{"compound": "Fe5Co", "space_group": "P2/m", "method": "r2SCAN with spin–orbit coupling", "orbital magnetic moment of cobalt with spins along [1 0 0.02] [Bohr magnetons]": 0.070}
{"compound": "RbMgMnCl6", "space_group": "C2", "method": "r2SCAN with spin–orbit coupling", "orbital magnetic moment of manganese with spins along [1 0 −0.65] [Bohr magnetons]": -0.008, "orbital magnetic moment of manganese with spins along [0.82 0 1] [Bohr magnetons]": 0.005}
{"compound": "Mg6MnN5", "space_group": "P63/mcm", "method": "r2SCAN with spin–orbit coupling", "orbital magnetic moment of manganese with spins along c [Bohr magnetons]": -0.001, "orbital moment μ_L of Mn for spins parallel to the a axis [Bohr magnetons]": 0.002}
{"compound": "ScFeRh2Sb2", "space_group": "Pmn21", "method": "r2SCAN with spin–orbit coupling", "orbital moment μ_L of Sc for spins parallel to the a axis [Bohr magnetons]": -0.007, "orbital magnetic moment of scandium with spins along c [Bohr magnetons]": -0.007, "orbital magnetic moment of iron with spins along c [Bohr magnetons]": 0.076}
{"compound": "LaFeZnAl2", "space_group": "P4/mmm", "method": "r2SCAN with spin–orbit coupling", "orbital magnetic moment of iron with spins along c [Bohr magnetons]": 0.051, "orbital moment μ_L of Fe for spins parallel to the a axis [Bohr magnetons]": 0.052}
{"compound": "BiMnSe2", "space_group": "R-3m", "method": "r2SCAN with spin–orbit coupling", "orbital magnetic moment of bismuth with spins along c [Bohr magnetons]": -0.011, "orbital magnetic moment of selenium with spins along c [Bohr magnetons]": 0.013, "orbital moment μ_L of Bi for spins parallel to the a axis [Bohr magnetons]": 0.010, "orbital moment μ_L of Se for spins parallel to the a axis [Bohr magnetons]": 0.016}
{"compound": "ScZrFeNi", "space_group": "P4mm", "method": "r2SCAN with spin–orbit coupling", "orbital moment μ_L of Fe for spins parallel to the a axis [Bohr magnetons]": 0.030}
{"compound": "Ti3Co4Ge4", "space_group": "Immm", "method": "r2SCAN with spin–orbit coupling", "orbital magnetic moment of cobalt with spins along [0 0.86 1] [Bohr magnetons]": 0.043, "orbital magnetic moment of cobalt with spins along [0 1 −0.23] [Bohr magnetons]": 0.046}
{"compound": "CoNiRh4Ga2", "space_group": "P4/mmm", "method": "r2SCAN with spin–orbit coupling", "orbital magnetic moment of rhodium with spins along c [Bohr magnetons]": 0.026, "orbital moment μ_L of Rh for spins parallel to the a axis [Bohr magnetons]": 0.023}
{"compound": "Hg2TiV2S6", "space_group": "C2/m", "method": "r2SCAN with spin–orbit coupling", "orbital magnetic moment of vanadium with spins along [1 0 −0.72] [Bohr magnetons]": -0.023}
{"compound": "Sr3Co4Sn4", "space_group": "I-43m", "method": "r2SCAN with spin–orbit coupling", "Sn orbital magnetic moment (spin quantization axis along [111]) [Bohr magnetons]": -0.002, "Sn orbital magnetic moment (spin quantization axis along [1 −1 0]) [Bohr magnetons]": 0.002}
{"compound": "LaCo2GaN", "space_group": "Cmcm", "method": "r2SCAN with spin–orbit coupling", "orbital magnetic moment of lanthanum with spins along [1 −0.24 0] [Bohr magnetons]": -0.006, "orbital magnetic moment of cobalt with spins along [1 −0.24 0] [Bohr magnetons]": 0.075}
{"compound": "ZrFe4P2", "space_group": "P42/mnm", "method": "r2SCAN with spin–orbit coupling", "orbital magnetic moment of zirconium with spins along c [Bohr magnetons]": -0.020, "orbital magnetic moment of iron with spins along c [Bohr magnetons]": 0.064, "orbital moment μ_L of Zr for spins parallel to the a axis [Bohr magnetons]": -0.012, "orbital moment μ_L of Fe for spins parallel to the a axis [Bohr magnetons]": 0.056}
{"compound": "Fe6Ga2Al", "space_group": "C2/m", "method": "r2SCAN with spin–orbit coupling", "orbital magnetic moment of gallium with spins along [−0.23 0 1] [Bohr magnetons]": -0.002, "orbital magnetic moment of aluminum with spins along [−0.23 0 1] [Bohr magnetons]": -0.002, "m_orb(Ga) for M ∥ b [Bohr magnetons]": -0.003, "m_orb(Al) for M ∥ b [Bohr magnetons]": -0.002}
{"compound": "Sc3FeZn2", "space_group": "P4/mmm", "method": "r2SCAN with spin–orbit coupling", "orbital magnetic moment of iron with spins along c [Bohr magnetons]": 0.055, "orbital moment μ_L of Fe for spins parallel to the a axis [Bohr magnetons]": 0.059}
{"compound": "Cr2FeIr", "space_group": "Pmmm", "method": "r2SCAN with spin–orbit coupling", "orbital moment μ_L of Ir for spins parallel to the a axis [Bohr magnetons]": 0.027, "orbital magnetic moment of iron with spins along c [Bohr magnetons]": 0.101, "orbital magnetic moment of iridium with spins along c [Bohr magnetons]": 0.000}
{"compound": "BiScIrO6", "space_group": "P-31c", "method": "r2SCAN with spin–orbit coupling", "orbital magnetic moment of iridium with spins along [0.41 0 1] [Bohr magnetons]": -0.002, "orbital magnetic moment of oxygen with spins along [0.41 0 1] [Bohr magnetons]": 0.010, "orbital magnetic moment of iridium with spins along [1 0 −0.12] [Bohr magnetons]": -0.009, "orbital magnetic moment of oxygen with spins along [1 0 −0.12] [Bohr magnetons]": 0.010}
{"compound": "FeIr2Pt", "space_group": "I-4m2", "method": "r2SCAN with spin–orbit coupling", "orbital magnetic moment of iron with spins along c [Bohr magnetons]": 0.082, "orbital magnetic moment of platinum with spins along c [Bohr magnetons]": 0.036, "orbital moment μ_L of Fe for spins parallel to the a axis [Bohr magnetons]": 0.089, "orbital moment μ_L of Pt for spins parallel to the a axis [Bohr magnetons]": 0.035}
{"compound": "Gd2Mn3Sb4S12", "space_group": "P-1", "method": "r2SCAN with spin–orbit coupling", "orbital magnetic moment of gadolinium with spins along [0.03 0.32 1] [Bohr magnetons]": 0.016, "orbital magnetic moment of gadolinium with spins along [0.11 1 −0.16] [Bohr magnetons]": 0.019}
{"compound": "MnRhPtCu", "space_group": "Pmmm", "method": "r2SCAN with spin–orbit coupling", "orbital magnetic moment of manganese with spins along c [Bohr magnetons]": 0.030, "orbital moment μ_L of Mn for spins parallel to the a axis [Bohr magnetons]": 0.027}
{"compound": "double perovskite Cs2NaFeCl6", "space_group": "Fm-3m", "method": "r2SCAN with spin–orbit coupling", "orbital magnetic moment of iron with spins along c [Bohr magnetons]": 0.029, "orbital magnetic moment of chlorine with spins along c [Bohr magnetons]": 0.003, "orbital moment μ_L of Fe for spins parallel to the a axis [Bohr magnetons]": 0.029, "orbital moment μ_L of Cl for spins parallel to the a axis [Bohr magnetons]": 0.003}
{"compound": "SrFeIO6", "space_group": "P312", "method": "r2SCAN with spin–orbit coupling", "orbital magnetic moment of iron with spins along [−0.02 0 1] [Bohr magnetons]": 0.016, "orbital magnetic moment of iron with spins along [1 0 0.02] [Bohr magnetons]": 0.015}
{"compound": "Gd2MgO2Se2", "space_group": "P42/nmc", "method": "r2SCAN with spin–orbit coupling", "orbital magnetic moment of gadolinium with spins along c [Bohr magnetons]": 0.018, "orbital moment μ_L of Gd for spins parallel to the a axis [Bohr magnetons]": 0.015}
{"compound": "CaMn2As2", "space_group": "P-3m1", "method": "r2SCAN with spin–orbit coupling", "orbital magnetic moment of manganese with spins along c [Bohr magnetons]": 0.007, "orbital moment μ_L of Mn for spins parallel to the a axis [Bohr magnetons]": 0.016}
{"compound": "MnGe", "space_group": "P6/mmm", "method": "r2SCAN with spin–orbit coupling", "orbital magnetic moment of manganese with spins along c [Bohr magnetons]": 0.025, "orbital moment μ_L of Mn for spins parallel to the a axis [Bohr magnetons]": 0.018}
{"compound": "CrNiP", "space_group": "P-62m", "method": "r2SCAN with spin–orbit coupling", "orbital magnetic moment of chromium with spins along c [Bohr magnetons]": -0.004, "orbital magnetic moment of nickel with spins along c [Bohr magnetons]": 0.003, "orbital moment μ_L of Cr for spins parallel to the a axis [Bohr magnetons]": -0.010, "orbital moment μ_L of Ni for spins parallel to the a axis [Bohr magnetons]": 0.001}
{"compound": "FePt5", "space_group": "Amm2", "method": "r2SCAN with spin–orbit coupling", "orbital magnetic moment of iron with spins along c [Bohr magnetons]": 0.065, "orbital moment μ_L of Fe for spins parallel to the a axis [Bohr magnetons]": 0.064}
{"compound": "MnGa2", "space_group": "P4/mmm", "method": "r2SCAN with spin–orbit coupling", "orbital magnetic moment of manganese with spins along c [Bohr magnetons]": 0.010, "orbital moment μ_L of Mn for spins parallel to the a axis [Bohr magnetons]": 0.014}
{"compound": "FeCoSi2", "space_group": "Cm", "method": "r2SCAN with spin–orbit coupling", "orbital magnetic moment of iron with spins along [1 0 0.82] [Bohr magnetons]": 0.010, "orbital magnetic moment of cobalt with spins along [1 0 0.82] [Bohr magnetons]": 0.017, "m_orb(Fe) for M ∥ b [Bohr magnetons]": 0.011}
{"compound": "D019 TiCo3", "space_group": "P63/mmc", "method": "r2SCAN with spin–orbit coupling", "orbital magnetic moment of titanium with spins along c [Bohr magnetons]": -0.016, "orbital moment μ_L of Ti for spins parallel to the a axis [Bohr magnetons]": -0.019}
{"compound": "HfCoCuGa", "space_group": "F-43m", "method": "r2SCAN with spin–orbit coupling", "Hf orbital magnetic moment (spin quantization axis along [1 −1 1]) [Bohr magnetons]": 0.003, "Hf orbital magnetic moment (spin quantization axis along [110]) [Bohr magnetons]": 0.003}
{"compound": "Mn2NiGaC", "space_group": "P4/mmm", "method": "r2SCAN with spin–orbit coupling", "orbital magnetic moment of manganese with spins along c [Bohr magnetons]": 0.010, "orbital magnetic moment of carbon with spins along c [Bohr magnetons]": -0.001, "orbital moment μ_L of Mn for spins parallel to the a axis [Bohr magnetons]": 0.005, "orbital moment μ_L of C for spins parallel to the a axis [Bohr magnetons]": 0.002}